DFT results

Task: estimate the LDA result for half-Heusler TiPdGe.
Answer: heat of formation -0.69 eV atom⁻¹

Task: estimate the LDA result for L11 silver antimony telluride.
Answer: heat of formation -0.07 eV atom⁻¹
Experiment gives AgSbTe2 (Fm-3m) a formation enthalpy of -44.5 kJ/mol (298 K, EMF).